Computed values

| crystal | case | functional | remark | r(Si_attacked–H_mol) for the molecule's attacking atom [Å] |
|---|---|---|---|---|
| porous organosilicate glass (SiCOH) with two methyl groups to three Si (modelled as Si27C18O45H54) | reaction Si-CH3 + H2 → Si-H + CH4 of one molecule with one Si-CH3 bond, at one 1.84 Å bond picked as typical, with the attacked Si bonded to 3 O and 1 C, and the leaving C to 3 H and 1 Si at angles of 111°, 111° and 112° to the bond, in the product | r²SCAN+rVV10 | the glass is a bond-switching model | 1.47 |